- cubic Be3P2 (#198), temperature: 300, bands: hse06, carriers: electrons, doping: 19: perturbation theory (r2SCAN) electronic relative permittivity εel provided to AMSET 10.6
- Li2RuSi3 (P63/mmc): r²SCAN average volume per atom 14.2 A^3/atom
- Gd2Zr2O7 (Fd-3m): HSE06 calculated band gap 4.60 eV
- Y4Rh3PtBiTe3 (R3m), (11-23) surface: r2SCAN+rVV10 surface formation energy 1.31 J/m2
- cubic ZrRh2Cd (#225): HSE06 volumetric mass density 10.28 g/cm^3, E_hull (compound itself excluded from the hull) -69 meV per atom
- tetragonal PtSc6N4 (#139): r²SCAN net magnetization 0.00 μB per atom
- Y4Zn3Ga (R-3m): r²SCAN transport spin polarisation Pt (negative for minority spin) 0.00 %, lowest Drude plasma frequency in any crystal direction 3.50 eV, plasma frequency maximized over polarization directions 3.59 eV, resistivity–mean free path product 15.4 10⁻¹⁶ Ω m², (ρλ)_min (best transport axis) 15.3 10⁻¹⁶ Ω m², resistivity–mean free path product along the least favorable axis 15.8 10⁻¹⁶ Ω m²
- orthorhombic Ca3La2C10 (#71): r²SCAN ΔR between polarizations at 633 nm 46 points, mean imaginary relative permittivity ε″ due to interband transitions in the 800–2500 nm range 2.7, mean absorption cross section per unit volume of a small sphere in water at wavelengths from 700 to 1350 nm 44.2 μm² per μm³, mean absorption cross section per unit volume of a small sphere in water at wavelengths from 400 to 700 nm 5.3 μm² per μm³
- tetragonal CO2 (#122), temperature: 300: r²SCAN highest principal lattice thermal conductivity (LTC) at 300 K from an r2SCAN phonon BTE calculation 132.45 W m⁻¹ K⁻¹, average lattice thermal conductivity κL at 300 K without isotope scattering (Boltzmann transport equation, r2SCAN) 128.27 W m⁻¹ K⁻¹, four-phonon contribution to the total scattering rate of heat-carrying phonons at 300 K (BTE, r2SCAN) 1.8 %, mean free path above which phonons carry half of the heat at 300 K (Boltzmann transport, r²SCAN) 108.9 nm, κL along a at 300 K (BTE, r2SCAN) 125.17 W m⁻¹ K⁻¹, lattice thermal conductivity along the b axis at 300 K (BTE, r2SCAN) 125.17 W m⁻¹ K⁻¹
- rhombohedral ScRu4Si3 (#166): r²SCAN K0 247 GPa
- tetragonal LiLuMo2O8 (#82): MPB, on r2SCAN with the gap of HSE06 minimum wavelength for anomalous GVD in a waveguide 614 nm
- hexagonal Ta5Ga3C (#193), (11-22) surface plane: r²SCAN surface formation energy 2.47 J/m2
- monoclinic CaMg5Ta2O2N6 (#7), nonmagnetic calculation: r²SCAN heat of formation -1.66 eV atom⁻¹
- monoclinic NaPO2F2 (#15): r2SCAN+rVV10 volumetric mass density 2.65 g/cm^3, E_hull (compound itself excluded from the hull) 30 meV per atom, E_coh 4.68 eV atom⁻¹
- rhombohedral MgZnTeSe (#160): r2SCAN+rVV10 volumetric mass density 4.51 g/cm^3, E_hull (compound itself excluded from the hull) 38 meV per atom, E_coh 3.14 eV atom⁻¹
- MnP-type WP (Pnma), (210) surface: r²SCAN electron work function 4.52 eV